Simulation summary

* cubic Al₄SbP₃ (space group P-43m): r²SCAN+D4 ne − no 0.000
* Sc2CrH6 (space group Fm-3m): HLE16 ne − no 0.000
* trigonal LiNaTeF₆ (space group P312): PBEsol (remark: doubtful) ne − no -0.033
* cubic RhZrAs (space group F-43m): LDA ne − no 0.000
* cubic Zn₄TeS₃ (space group P-43m): PBEsol ne − no 0.000
* cubic NiHfGe (space group F-43m): LDA ne − no 0.000
* zinc-blende BP (space group F-43m): PBEsol ne − no 0.000